Q: What does GGA-PBEsol give for the band of the rock of SiH3 bonded to Si (2 modes per cell) at the reacting site after the step Si2H6(g) → Si2H5* + H* (at two bonded surface atoms (bare Si and bare Si)) on otherwise hydrogen-terminated Si(110) surface (simulation cell of 1.3 nm²) (remark: the product may have lower forms)?
A: The harmonic vibrational frequency (intensity-weighted average) is 480 cm-1.